First-principles data

Crystal; Functional; Hafnium-carbon distance in the activated complex (bond being broken) [Å]; Imaginary frequency of the transition state (magnitude, rigid slab) [cm^-1]; net charge on the adsorbate at the saddle point (Bader partitioning) [e]; ZPE correction to the forward barrier [eV]
reaction Hf(CH3O)(MeCp)2(CH3)(NH)* → Hf(CH3O)(MeCp)2(NH)* + CH3* on Hf/N-terminated HfN(100); rev-vdW-DF2; 2.74; 56; -1.45; 0.00